compound & system & functional & remark & core-level Cu 2p3/2 binding energy (from the Fermi level, calibrated to one measured line) [eV] & core-level Cu 2p3/2 binding-energy shift (relative to the substrate's own line) [eV] \\
\hline
bare (111)-oriented copper surface & surface Cu atom (bonded to 9 Cu, and to Ru of the adsorbate; level with the adsorbate-free surface's top heavy atom) beside the adsorbed product of the step RuO4 → RuO3* + O*, coverage = 1.14/nm2 & PBEsol ΔSCF on r2SCAN+rVV10 geometries & its lab check passed, but had no case like this; the product may have lower forms & 932.73 & -0.08 \\